First-principles data

H2SO4-assisted hydrolysis of the Si–O bond in the SiO2 cluster model Si(OSiH3)2F-OSiH3 in aqueous solution (3 more waters included explicitly, 1 mol dm⁻³ etchant with its components already associated, proceeds associatively) was studied in ωB97M-V/C-PCM//B3LYP-D4 (remark: this method missed its lab check), where its Gibbs energy barrier at 25 °C (largest rise from the reactants or any minimum reached first) equals 81.4 kJ/mol and its log10 of the Eyring rate per bond in s⁻¹ (25 °C, 1 mol/L of preassociated etchant) equals -1.5.
NH3 adsorbed on a full inhibitor layer of (dimethylamino)trimethylsilane (bound by SiMe3(NMe2) + H* → SiC3H9* + C2H7N; 2.8 per nm²) on amorphous SiO2 with 4.1 OH per nm² (1.45 nm² cell, gas at 10 Pa) was studied in transition-state theory on r2SCAN+rVV10 (remark: this method missed its lab check on layers' densities and losses; one patch of a glass that a learned potential made; the slab has a lower form), where its log10 of the equilibrium fractional coverage by the intact molecule, ignoring reactions (250 °C) equals -7.8.